formula; system; method; remark; result
amorphous SiO2 with 4.1 OH/nm²; "reaction [C4H12NSi]* + Ru(cymene)(chd) → [C4H12NSi]Ru(cymene)* + chd (Ru(cymene)(chd) = (1,3-cyclohexadiene)(p-cymene)ruthenium) at a full inhibitor layer of bis(dimethylamino)dimethylsilane (bound by SiMe2(NMe2)2 + H* → SiC4H12N* + C2H7N; 2.1 per nm²), less one molecule per cell,, 1.45 nm² cell"; optB88-vdW//r2SCAN+rVV10; "not checked against measurements; from a constrained structure, not a true saddle; one patch of a glass that a learned potential made; the reference layer relaxed to a lower form; the slab has a lower form; the true top may be higher"; "transition-state energy (relative to the separated reactants) 1.28 eV; activation barrier (from the adsorbed state) 2.58 eV"
bare Ru(0001); "reaction Ru(EtCp)(dmpd) → C14H19Ru* + H* (by C-H scission; Ru(EtCp)(dmpd) = (2,4-dimethylpentadienyl)(ethylcyclopentadienyl)ruthenium) at a full inhibitor layer of acetic acid (bound by AcOH → C2H3O2* + ½ H2; 7.6 per nm²), 1.57 nm² cell"; optB88-vdW//r2SCAN+rVV10; "not checked against measurements; from a constrained structure, not a true saddle; the inhibitors move aside, over an unknown barrier"; "transition-state energy (relative to the separated reactants) 3.35 eV; activation barrier (from the adsorbed state) 3.99 eV; shift of the transition-state energy by the inhibitor (inhibited less uninhibited surface, each at its best site) 4.40 eV"
amorphous Si3N4 with 4.3 NH2 and 4.3 NH per nm²; "reaction Mo(CO)6 → Mo(CO)5* + CO at a full inhibitor layer of butanoic acid (bound by nPrCOOH + NH2* → C4H7O2* + NH3; 4.3 per nm²), less one molecule per cell,, 1.16 nm² cell"; optB88-vdW//r2SCAN+rVV10; "not checked against measurements; an unconfirmed saddle; its edge-sharing tetrahedra may be unusually reactive; one patch of a glass that a learned potential made; the slab has a lower form"; "transition-state energy (relative to the separated reactants) 0.90 eV; activation barrier (from the adsorbed state) 1.72 eV; shift of the transition-state energy by the inhibitor (inhibited less uninhibited surface, each at its best site) 0.48 eV"
W (110), bare; "reaction Mo(CO)6 → Mo(CO)5* + CO* at a full inhibitor layer of butyltrihydroxysilane (bound by Si(nBu)(OH)3 → SiC4H11O3* + ½ H2; 5.4 per nm²), 1.48 nm² cell"; optB88-vdW//r2SCAN+rVV10; "not checked against measurements; a structure isn't fully relaxed; from a constrained structure, not a true saddle; the inhibitors move aside, over an unknown barrier"; "transition-state energy (relative to the separated reactants) 8.09 eV; activation barrier (from the adsorbed state) 8.65 eV; shift of the transition-state energy by the inhibitor (inhibited less uninhibited surface, each at its best site) 12.59 eV"
amorphous HfO2 with 6.7 OH/nm²; "reaction Hf(NMe2)4 → HfC8H24N4(H)* (in which the surface's O-H bond parts, with what it took from the surface in brackets; Hf(NMe2)4 = tetrakis(dimethylamido)hafnium) at a full inhibitor layer of aniline (bound by aniline + OH* → C6H6N* + H2O; 4.2 per nm²), 1.19 nm² cell"; r2SCAN+rVV10; "not checked against measurements; one patch of a glass that a learned potential made"; "transition-state energy (relative to the separated reactants) 0.59 eV; activation barrier (from the adsorbed state) 1.31 eV; shift of the transition-state energy by the inhibitor (inhibited less uninhibited surface, each at its best site) 3.04 eV"
amorphous Na2Si2O5 network; reaction Si-O + H2O → Si-OH + H-O of one molecule with one Si-O bond, at one 1.57 Å bond picked for a low transition state, with the attacked Si bonded to 4 O, and the leaving O to 1 Si and 3 Na at angles of 92°, 100° and 147° to the bond; r2SCAN on r2SCAN+rVV10 geometries; "barely checked against measurements; a learned potential made the glass; other bonds change too; probably about 0.2 eV too low, to judge by coupled cluster on molecules; the search is unsure in glasses with a metal; the attacked bond doesn't fully break"; transition-state energy (relative to the free gas and the empty glass) 0.16 eV
amorphous Al2O3 with 7.2 OH/nm²; "reaction [C5H7O2]* + Mo(NMe2)4 → NMe2* + [C5H7O2]Mo(NMe2)3* (Mo(NMe2)4 = tetrakis(dimethylamido)molybdenum) at a full inhibitor layer of acetylacetone (enol) (bound by Hacac + OH* → C5H7O2* + H2O; 3.6 per nm²), less one molecule per cell,, 1.11 nm² cell"; r2SCAN+rVV10; "not checked against measurements; a higher saddle may lie on the way; an unconfirmed saddle; one patch of a glass that a learned potential made; the slab has a lower form"; "transition-state energy (relative to the separated reactants) 1.90 eV; activation barrier (from the adsorbed state) 2.66 eV"